First-principles data

Calculations on Os substituting for Ir in TaIrSi (space group F-43m) (1 in 16) with SG4 yield a substitution energy of 1.61 eV.

Calculations on the point defect Cu_Ti in ilmenite magnesium titanium trioxide (12.5% Cu) with PBEsol+DMFT yield a largest long-lived d-shell local moment in the paramagnetic state of 0.461 Bohr magnetons and a largest equal-time local magnetic moment of any d shell of 0.991 Bohr magnetons.

Calculations on the point defect V_W⁰ (site 2 of 3) in orthorhombic Rh5W3 (space group No. 38) (32-atom cell, W-rich) with DFT (r2SCAN) yield a formation energy of 1.95 eV.

With DFT (r2SCAN), we obtain for the point defect Re_Mo in trigonal MoVC (space group No. 156) (16.7% Re) a DOS within ~0.4 eV of E_F of 0.474 states/eV per atom.

With DFT (LDA), we obtain for the (100) surface of Co2PdSi2 (space group P4/mbm) (13.2 Å film) a work function Φ of 5.11 eV.

Calculations on the point defect V_Te⁰ (site 1 of 6) in monoclinic Ge3BiGaTe6 (space group No. 8) (33-atom cell) with DFT (LDA) yield a DOS within ~0.4 eV of E_F of 0.344 states/eV per atom.

With DFT (r2SCAN), we obtain for monoclinic Ga2AgLa8 (space group No. 12) a shortest interatomic distance of 3.122 Å.

Calculations on the monoclinic GaCa2GeAs (010) surface (space group No. 11) (8.3 Å film) with TM (remark: doubtful: it includes the strain energy of another functional's geometry) yield a surface energy γ of 0.88 J/m2.

Calculations on the tetragonal Al5Ti4 (110) surface (space group No. 139) (12.2 Å film) with hybrid DFT (HSE06) yield a calculated bandgap energy of 0.00 eV.

With hybrid DFT (HSE06), we obtain for the orthorhombic Hg2CdS2Se (010) surface (space group No. 36) (7.3 Å film) a calculated bandgap energy of 1.77 eV.

Calculations on the point defect S_As in orthorhombic ZnCuAs (space group No. 36) (1 in 8) with DFT (r2SCAN) yield a substitution energy of 0.22 eV.

Calculations on the point defect V_O⁰ (site 4 of 4) in monoclinic Hf3GeO8 (space group No. 10) (24-atom cell, from the pure elements) with DFT (r2SCAN) yield a formation energy of 7.30 eV.

Calculations on orthorhombic In6Pd6Ca (space group No. 71) with DFT (LDA) (remark: doubtful: it includes the strain energy of another functional's geometry) yield a ΔH_f of -0.57 eV per atom.

With hybrid DFT (HSE06), we obtain for hexagonal CoTi3Zr3Se2 (space group No. 189) a DOS within ~0.4 eV of E_F of 0.489 states/eV per atom, a shear modulus (VRH average) of 86.50 GPa, a Young's modulus (Voigt–Reuss–Hill average) of 216.3 GPa, a stiffness matrix element C11 of 240.7 GPa, a stiffness matrix element C12 of 89.57 GPa and a stiffness matrix element C13 of 97.53 GPa.

Calculations on orthorhombic PdKH (space group No. 63) with HISS+SOC (remark: doubtful) yield a harmonic mean of the directional hole effective masses of 1.442 mₑ.

Calculations on tetragonal AgSrF4 (space group No. 140) with SevenNet-l3i5 (machine-learned potential) yield a shear modulus (VRH average) of 21.52 GPa, a Young's modulus (Voigt–Reuss–Hill average) of 57.10 GPa, a stiffness matrix element C11 of 80.06 GPa, a stiffness matrix element C12 of 40.92 GPa, a stiffness matrix element C13 of 41.19 GPa and a stiffness matrix element C33 of 87.76 GPa.

With DFT (PBEsol), we obtain for the point defect V_Cu⁰ (site 1 of 2) in tetragonal Cu4ScY5 (space group No. 123) (40-atom cell) a DOS within ~0.4 eV of E_F of 1.010 states/eV per atom.

With hybrid DFT (HSE06), we obtain for the point defect Ni_S⁰ in rhombohedral NiMnSTe (space group No. 160) (28-atom cell) (remark: doubtful) a total magnetization of the cell of 23.11 Bohr magnetons and a largest local magnetic moment (spin contribution) of 4.358 Bohr magnetons.

Calculations on the point defect V_Se⁰ (site 2 of 3) in monoclinic Pb7S4Se3 (space group No. 8) (42-atom cell, from the pure elements) with r2SCAN+rVV10 (remark: doubtful: it includes the strain energy of another functional's geometry) yield a formation energy of 2.67 eV.

With DFT (PBEsol), we obtain for the trigonal AlCu6Y2 (11-20) surface (space group No. 164) (10.7 Å film) a surface energy γ of 1.57 J/m2.

Calculations on tetragonal Co3Fe (space group No. 139) with PET-OMat-S (machine-learned potential) yield a ΔH_f of 0.01 eV per atom.

Calculations on orthorhombic Pt2PdCdO6 (space group No. 65) with DFT (r2SCAN) yield an a-axis lattice constant of 7.217 Å, a b lattice parameter of 10.22 Å and a length of lattice vector c of 3.168 Å.

With DFT (r2SCAN), we obtain for the point defect Co_Ag in 2H-silver nickel oxide (space group No. 194) (1 in 8) (remark: doubtful: the run may have ended in a false, metastable or unconverged electronic or spin state) a substitution energy of 0.12 eV.

Calculations on the point defect Pb_Ga in tetragonal GaMnGe (space group No. 129) (1 in 8) with PBEsol+DMFT yield a largest long-lived d-shell local moment in the paramagnetic state of 2.792 Bohr magnetons and a largest equal-time local magnetic moment of any d shell of 3.147 Bohr magnetons.

With HSE03, we obtain for Zr2VSe6 (space group C2/m) a total magnetic moment per atom of 0.16 μB per atom.

Calculations on a sheet of rhombohedral Mn3RhTe8 (space group No. 166) (1 layer) with DFT (PBEsol) yield a total magnetic moment per atom of 0.72 μB per atom.

Calculations on the point defect In_Sn (site 1 of 2) in trigonal Sn2TiZr2Se10 (space group No. 156) (1 in 6) with r2SCAN+D3(BJ) yield a calculated energy separation between the highest filled and lowest empty states of 0.000 eV.

With r2SCAN+rVV10, we obtain for a sheet of trigonal H2CoO2 (space group No. 164) (2 layers) a distance between the outermost atomic planes of 8.592 Å and a mean interlayer distance of 4.550 Å.

With PET-MAD-S 1.6 (machine-learned potential), we obtain for SrTeF6 (space group C2/m) a min. optical phonon freq. at Γ (imag. as negative) of -63.52 cm-1.

With SevenNet-l3i5 (machine-learned potential), we obtain for trigonal Zn2Hg3CdS6 (space group No. 156) a stiffness matrix element C44 of 14.73 GPa and a Poisson's ratio (Hill) of 0.364.

With PET-MAD-S 1.6 (machine-learned potential), we obtain for the point defect V_N⁰ (next to 1 Hf and 5 Ti) in orthorhombic HfTi3CN3 (space group No. 38) (32-atom cell, from the pure elements) a formation energy of 3.05 eV.

Calculations on orthorhombic Y2Ge3 (space group No. 71) with hybrid DFT (HSE06) yield a DOS within ~0.2 eV of E_F of 0.290 states/eV per atom.